Simulation summary

At the a learned potential, harmonic, on a structure that the potential relaxed and DFT didn't level, SrNi₉ in P-3 (element: Sr) shows a wavenumber of the lowest-lying q = 0 optical phonon computed with an ML potential (negative for an unstable mode) of -16 1/cm, a highest zone-centre mode wavenumber from an ML force field neglecting LO/TO splitting of 300 1/cm, a lowest phonon frequency at cell-doubling wavevectors from a machine-learning potential (negative if imaginary) of -15 1/cm, a MLIP minimum phonon frequency ω_min (negative if imaginary, otherwise 0) of -16 1/cm and a maximum phonon frequency (machine-learning potential) of 307 1/cm.

At the a learned potential, harmonic, on a structure that the potential relaxed and DFT didn't level, NF₃ in I-43d shows a wavenumber of the lowest-lying q = 0 optical phonon computed with an ML potential (negative for an unstable mode) of 8 1/cm, a highest zone-centre mode wavenumber from an ML force field neglecting LO/TO splitting of 1057 1/cm, a lowest phonon frequency at cell-doubling wavevectors from a machine-learning potential (negative if imaginary) of -4 1/cm and a maximum phonon frequency (machine-learning potential) of 1057 1/cm.

At the a learned potential, harmonic, on a structure that the potential relaxed and DFT didn't level, Ag in P2/m shows a wavenumber of the lowest-lying q = 0 optical phonon computed with an ML potential (negative for an unstable mode) of -9 1/cm, a highest zone-centre mode wavenumber from an ML force field neglecting LO/TO splitting of 190 1/cm, a lowest phonon frequency at cell-doubling wavevectors from a machine-learning potential (negative if imaginary) of -9 1/cm, a MLIP minimum phonon frequency ω_min (negative if imaginary, otherwise 0) of -9 1/cm and a maximum phonon frequency (machine-learning potential) of 197 1/cm.

According to a learned potential, harmonic, on a structure that the potential relaxed and DFT didn't, Zr₃Ti₂TaO in Fd-3m (element: Ta) has a wavenumber of the lowest-lying q = 0 optical phonon computed with an ML potential (negative for an unstable mode) of 19 1/cm, a highest zone-centre mode wavenumber from an ML force field neglecting LO/TO splitting of 375 1/cm, a lowest phonon frequency at cell-doubling wavevectors from a machine-learning potential (negative if imaginary) of 19 1/cm, a MLIP minimum phonon frequency ω_min (negative if imaginary, otherwise 0) of 0 1/cm, a maximum phonon frequency (machine-learning potential) of 375 1/cm and an average vibrational frequency calculated with a machine-learned force field of 186 1/cm.

At the a learned potential, harmonic, on a structure that the potential relaxed and DFT didn't level, Zr₂Si in I4/mcm shows a wavenumber of the lowest-lying q = 0 optical phonon computed with an ML potential (negative for an unstable mode) of 150 1/cm, a highest zone-centre mode wavenumber from an ML force field neglecting LO/TO splitting of 339 1/cm, a lowest phonon frequency at cell-doubling wavevectors from a machine-learning potential (negative if imaginary) of 104 1/cm, a MLIP minimum phonon frequency ω_min (negative if imaginary, otherwise 0) of 0 1/cm, a maximum phonon frequency (machine-learning potential) of 340 1/cm and an average vibrational frequency calculated with a machine-learned force field of 213 1/cm.

At the a learned potential, harmonic, on a structure that the potential relaxed and DFT didn't level, YTiRuO₆ in P2/c shows a wavenumber of the lowest-lying q = 0 optical phonon computed with an ML potential (negative for an unstable mode) of 77 1/cm, a highest zone-centre mode wavenumber from an ML force field neglecting LO/TO splitting of 751 1/cm, a lowest phonon frequency at cell-doubling wavevectors from a machine-learning potential (negative if imaginary) of 51 1/cm, a MLIP minimum phonon frequency ω_min (negative if imaginary, otherwise 0) of 0 1/cm, a maximum phonon frequency (machine-learning potential) of 767 1/cm and an average vibrational frequency calculated with a machine-learned force field of 379 1/cm.

According to a learned potential, harmonic, on a structure that the potential relaxed and DFT didn't, AgSb3 in P4/mmm has a wavenumber of the lowest-lying q = 0 optical phonon computed with an ML potential (negative for an unstable mode) of 2 1/cm, a highest zone-centre mode wavenumber from an ML force field neglecting LO/TO splitting of 101 1/cm, a lowest phonon frequency at cell-doubling wavevectors from a machine-learning potential (negative if imaginary) of -107 1/cm, a MLIP minimum phonon frequency ω_min (negative if imaginary, otherwise 0) of -107 1/cm and a maximum phonon frequency (machine-learning potential) of 146 1/cm.

According to a learned potential, harmonic, on a structure that the potential relaxed and DFT didn't, Ir₂OsTe₆ in Pnma (element: Te) has a wavenumber of the lowest-lying q = 0 optical phonon computed with an ML potential (negative for an unstable mode) of 19 1/cm, a highest zone-centre mode wavenumber from an ML force field neglecting LO/TO splitting of 226 1/cm, a lowest phonon frequency at cell-doubling wavevectors from a machine-learning potential (negative if imaginary) of 11 1/cm, a MLIP minimum phonon frequency ω_min (negative if imaginary, otherwise 0) of 0 1/cm, a maximum phonon frequency (machine-learning potential) of 232 1/cm and an average vibrational frequency calculated with a machine-learned force field of 152 1/cm.

According to a learned potential, harmonic, on a structure that the potential relaxed and DFT didn't, OsSiTe in Pmn2₁ (element: Te) has a wavenumber of the lowest-lying q = 0 optical phonon computed with an ML potential (negative for an unstable mode) of 109 1/cm, a highest zone-centre mode wavenumber from an ML force field neglecting LO/TO splitting of 450 1/cm, a lowest phonon frequency at cell-doubling wavevectors from a machine-learning potential (negative if imaginary) of 69 1/cm, a MLIP minimum phonon frequency ω_min (negative if imaginary, otherwise 0) of 0 1/cm, a maximum phonon frequency (machine-learning potential) of 472 1/cm and an average vibrational frequency calculated with a machine-learned force field of 213 1/cm.

At the a learned potential, harmonic, on a structure that the potential relaxed and DFT didn't level, PbReO₄F in Pcca shows a wavenumber of the lowest-lying q = 0 optical phonon computed with an ML potential (negative for an unstable mode) of -33 1/cm, a highest zone-centre mode wavenumber from an ML force field neglecting LO/TO splitting of 1016 1/cm, a lowest phonon frequency at cell-doubling wavevectors from a machine-learning potential (negative if imaginary) of -20 1/cm, a MLIP minimum phonon frequency ω_min (negative if imaginary, otherwise 0) of -33 1/cm and a maximum phonon frequency (machine-learning potential) of 1017 1/cm.

According to a learned potential, harmonic, on a structure that the potential relaxed and DFT didn't, PF₃ in P2₁3 has a wavenumber of the lowest-lying q = 0 optical phonon computed with an ML potential (negative for an unstable mode) of 26 1/cm, a highest zone-centre mode wavenumber from an ML force field neglecting LO/TO splitting of 893 1/cm, a lowest phonon frequency at cell-doubling wavevectors from a machine-learning potential (negative if imaginary) of -11 1/cm and a maximum phonon frequency (machine-learning potential) of 909 1/cm.

According to a learned potential, harmonic, on a structure that the potential relaxed and DFT didn't, Pr₄YGa in P4/mmm (element: Y) has a wavenumber of the lowest-lying q = 0 optical phonon computed with an ML potential (negative for an unstable mode) of 49 1/cm, a highest zone-centre mode wavenumber from an ML force field neglecting LO/TO splitting of 138 1/cm, a lowest phonon frequency at cell-doubling wavevectors from a machine-learning potential (negative if imaginary) of -23 1/cm, a MLIP minimum phonon frequency ω_min (negative if imaginary, otherwise 0) of -23 1/cm and a maximum phonon frequency (machine-learning potential) of 158 1/cm.

According to a learned potential, harmonic, on a structure that the potential relaxed and DFT didn't, Y₂Cd₁₄Ga₃ in R-3m (element: Y) has a wavenumber of the lowest-lying q = 0 optical phonon computed with an ML potential (negative for an unstable mode) of -22 1/cm, a highest zone-centre mode wavenumber from an ML force field neglecting LO/TO splitting of 201 1/cm, a lowest phonon frequency at cell-doubling wavevectors from a machine-learning potential (negative if imaginary) of -30 1/cm, a MLIP minimum phonon frequency ω_min (negative if imaginary, otherwise 0) of -30 1/cm and a maximum phonon frequency (machine-learning potential) of 211 1/cm.

According to a learned potential, harmonic, on a structure that the potential relaxed and DFT didn't, Ba₆Hf₅TiO₁₈ in P4/mmm has a wavenumber of the lowest-lying q = 0 optical phonon computed with an ML potential (negative for an unstable mode) of 19 1/cm, a highest zone-centre mode wavenumber from an ML force field neglecting LO/TO splitting of 845 1/cm, a lowest phonon frequency at cell-doubling wavevectors from a machine-learning potential (negative if imaginary) of 22 1/cm, a MLIP minimum phonon frequency ω_min (negative if imaginary, otherwise 0) of 0 1/cm, a maximum phonon frequency (machine-learning potential) of 847 1/cm and an average vibrational frequency calculated with a machine-learned force field of 290 1/cm.

At the a learned potential, harmonic, on a structure that the potential relaxed and DFT didn't level, AgHgZnInSeS₃ in P1 shows a wavenumber of the lowest-lying q = 0 optical phonon computed with an ML potential (negative for an unstable mode) of 32 1/cm, a highest zone-centre mode wavenumber from an ML force field neglecting LO/TO splitting of 333 1/cm, a lowest phonon frequency at cell-doubling wavevectors from a machine-learning potential (negative if imaginary) of 27 1/cm, a MLIP minimum phonon frequency ω_min (negative if imaginary, otherwise 0) of 0 1/cm, a maximum phonon frequency (machine-learning potential) of 351 1/cm and an average vibrational frequency calculated with a machine-learned force field of 171 1/cm.

At the a learned potential, harmonic, on a structure that the potential relaxed and DFT didn't level, Rb₄Pd in P-3m1 shows a wavenumber of the lowest-lying q = 0 optical phonon computed with an ML potential (negative for an unstable mode) of 5 1/cm, a highest zone-centre mode wavenumber from an ML force field neglecting LO/TO splitting of 152 1/cm, a lowest phonon frequency at cell-doubling wavevectors from a machine-learning potential (negative if imaginary) of 3 1/cm, a MLIP minimum phonon frequency ω_min (negative if imaginary, otherwise 0) of 0 1/cm, a maximum phonon frequency (machine-learning potential) of 163 1/cm and an average vibrational frequency calculated with a machine-learned force field of 53 1/cm.